FeTaSe3 in P21/m, #11 was studied in r2SCAN+rVV10, where its ρ_calc equals 7.18 g/cm3, its energy relative to competing phases equals 10 meV atom⁻¹, its cohesive energy per atom equals 4.95 eV per atom and its DOS at EF equals 0.10 per eV per atom.
Within r2SCAN+U+rVV10, zirconia in P-31m, #162 (NM calculation) is found to have a ρ_calc of 5.43 g/cm3. In experiments on ZrO2 (monoclinic, P21/c), the density is 5.65 g/cm³.
Within r2SCAN, BaY2Se4 in Pnma, #62 is found to have a ρ_calc of 5.14 g/cm3, an energy relative to competing phases of -61 meV atom⁻¹ and a cohesive energy per atom of 5.23 eV per atom. When it is measured, the density is 5.17 g/cm³ (CaFe2O4 type, X-ray).
Within r2SCAN, Ta2SeS2 in P21/m, #11 is found to have a ρ_calc of 8.86 g/cm3, an energy relative to competing phases of 28 meV atom⁻¹, a cohesive energy per atom of 5.94 eV per atom and a DOS at EF of 0.41 per eV per atom.
6H hexagonal perovskite Ba3Fe2WO9 was studied in r2SCAN, where its ρ_calc equals 6.99 g/cm3, its energy relative to competing phases equals 39 meV atom⁻¹ and its cohesive energy per atom equals 5.82 eV per atom.
Ca7Pd8SnTe8O48 in P-1, #2 was studied in r2SCANh, where its ρ_calc equals 5.56 g/cm3.
Within r2SCAN, Cu2HgSiTe2Se2 in P1, #1 is found to have a ρ_calc of 6.31 g/cm3, an energy relative to competing phases of 54 meV atom⁻¹ and a cohesive energy per atom of 3.04 eV per atom.
Within r2SCAN, HfZn2Al in P4/mmm, #123 is found to have a ρ_calc of 8.66 g/cm3, an energy relative to competing phases of -10 meV atom⁻¹, a cohesive energy per atom of 3.58 eV per atom and a DOS at EF of 0.27 per eV per atom.
Within r2SCAN, Hf3N in P63/mmc, #194 is found to have a ρ_calc of 13.25 g/cm3, a cohesive energy per atom of 6.94 eV per atom and a DOS at EF of 0.805 per eV per atom.
Within r2SCAN+rVV10, Zr3Hg in Pm-3n is found to have a ρ_calc of 9.15 g/cm3, an energy relative to competing phases of -76 meV atom⁻¹, a cohesive energy per atom of 4.91 eV per atom and a DOS at EF of 0.71 per eV per atom.
Within rev-vdW-DF2, dry ice (carbon dioxide) is found to have a ρ_calc of 1.66 g/cm3 and an energy relative to competing phases of -1089 meV atom⁻¹. In experiments on it, the density is 1.56 g/cm³ (solid, solid).
Fe2Co3Al in P-3m1 was studied in r2SCAN, where its ρ_calc equals 7.68 g/cm3, its energy relative to competing phases equals -1 meV atom⁻¹, its cohesive energy per atom equals 4.85 eV per atom and its DOS at EF equals 0.15 per eV per atom.